DFT results

Formula	Space group	Case	Functional	Remark	Result
Ge7Si3	R3m	+1.6% biaxial strain in the (11-20) plane	MACE-MPA-0 (machine-learned potential)	-	frequency of the lowest Γ-point optical mode (negative values denote imaginary frequencies) 51.66 cm⁻¹
Ir3In2Al	P4/mmm	+3.6% biaxial strain in the (001) plane, other dimensions held	PET-OMat-S (machine-learned potential)	-	frequency of the lowest Γ-point optical mode (negative values denote imaginary frequencies) 39.89 cm⁻¹
CuIn2AsSe2	I-4m2	+3% biaxial strain in the (001) plane	PBEsol+SOC	-	frequency of the lowest Γ-point optical mode (negative values denote imaginary frequencies) 43.20 cm⁻¹
In₄Pd₄BiSb₃	P-43m	-	PBEsol	-	frequency of the lowest Γ-point optical mode (negative values denote imaginary frequencies) 60.31 cm⁻¹
NbRhSb	F-43m	-	PBEsol	-	frequency of the lowest Γ-point optical mode (negative values denote imaginary frequencies) 173.5 cm⁻¹; αV/3 (300 K) 7.966 ×10⁻⁶ K⁻¹; Grüneisen constant γ at 300 K 1.932
Mg2SnGeO6	C2/m	-	rigid-ion Morse (force field)	-	frequency of the lowest Γ-point optical mode (negative values denote imaginary frequencies) 86.35 cm⁻¹
BaLu₂O₄	Fd-3m	-	r²SCAN	-	frequency of the lowest Γ-point optical mode (negative values denote imaginary frequencies) 85.36 cm⁻¹; ε∞ (isotropic average) 3.778; direction-averaged n(0) 1.944; birefringence n∥ − n⊥ relative to the optic axis 0.000
LaNiCuGa	R3m	+1.5% uniaxial strain along [1-100]	PBEsol	-	frequency of the lowest Γ-point optical mode (negative values denote imaginary frequencies) 84.77 cm⁻¹
MgScZnGa	Pmmm	-	r²SCAN	-	frequency of the lowest Γ-point optical mode (negative values denote imaginary frequencies) 76.59 cm⁻¹
Zn₂PtAg	Pmmm	-	r²SCAN	-	frequency of the lowest Γ-point optical mode (negative values denote imaginary frequencies) 73.51 cm⁻¹
ScCuSn	P63mc	-	HSE06	-	frequency of the lowest Γ-point optical mode (negative values denote imaginary frequencies) 98.25 cm⁻¹
O1-NiO2	P-3m1	+4.5% shear strain between [11-20] and [0001]	MACE-MPA-0+D3(BJ) (machine-learned potential)	doubtful: it relaxed to a cell whose proportions differ from the given one's by over 8%	frequency of the lowest Γ-point optical mode (negative values denote imaginary frequencies) 432.1 cm⁻¹